With r2SCAN meta-GGA, we obtain for the (110) face of orthorhombic Ti2ZnSn intermetallic (Pmmm, No. 47) (t_film = 9.5 Å) an electronic DOS in a window of about ±0.2 eV centered on the Fermi energy of 0.979 states/eV per atom.
With GGA-PBEsol, we obtain for the (0001) face of rhombohedral bismuth (t_film = 15.5 Å) (remark: doubtful) an electronic DOS in a window of about ±0.2 eV centered on the Fermi energy of 0.136 states/eV per atom.
With DFT-LDA, we obtain for a slab cut parallel to the (111) plane of RuGe2 (ruthenium germanide) (around 14 angstroms thick, outermost germanium swapped out for silicon) an electronic DOS in a window of about ±0.2 eV centered on the Fermi energy of 0.682 states/eV per atom.
Calculations on the (110) face of tetragonal cadmium (I4/mmm, No. 139) (t_film = 13.6 Å) with GGA-PBEsol yield an electronic DOS in a window of about ±0.2 eV centered on the Fermi energy of 0.300 states/eV per atom.
Calculations on a slab cut parallel to the (111) plane of HfIr3 intermetallic (~9 Å thick) with GGA-PBEsol yield an electronic DOS in a window of about ±0.2 eV centered on the Fermi energy of 1.073 states/eV per atom.
With DFT-LDA, we obtain for tetragonal Ti4O5 (titanium oxide) (I4/m, No. 87) an electronic DOS in a window of about ±0.2 eV centered on the Fermi energy of 0.441 states/eV per atom.
With DFT-LDA, we obtain for a 2D form of monoclinic HfVTe4 (hafnium vanadium telluride) (P2/m, No. 10) (2 layers thick) an electronic DOS in a window of about ±0.2 eV centered on the Fermi energy of 0.591 states/eV per atom, an electron spin polarization in an energy window around EF of 62.95 % and a maximum atom-resolved spin moment of 1.277 Bohr magnetons.
Calculations on a sheet of HfNbS4 (P2/m) (2 layers) with GGA-PBEsol (remark: doubtful) yield an electronic DOS in a window of about ±0.2 eV centered on the Fermi energy of 0.406 states/eV per atom.
With GGA-PBE, we obtain for the (100) surface of Si3C2Ge (I-4m2) (8.1 Å film) an electronic DOS in a window of about ±0.2 eV centered on the Fermi energy of 0.183 states/eV per atom.
Calculations on the (010) surface of TaNb5P6 (Imm2) (15.1 Å film) with r2SCAN meta-GGA yield an electronic DOS in a window of about ±0.2 eV centered on the Fermi energy of 0.382 states/eV per atom.
Calculations on the (100) surface of LuNi2B2C (I4/mmm) (6.8 Å film) with DFT-LDA yield an electronic DOS in a window of about ±0.2 eV centered on the Fermi energy of 0.474 states/eV per atom.
Calculations on a sheet of Sn2SSe2Te (Pm) (2 layers) with DFT-LDA yield an electronic DOS in a window of about ±0.2 eV centered on the Fermi energy of 0.137 states/eV per atom.